(NO)(BF4) (Pnma): calculated and measured properties

Density
- calculated, HSE06+D3: 2.19 g/cm³
- calculated, r2SCAN+rVV10: 2.44 g/cm³
- expt.: 2.185 g/cm³ (orthorhombic)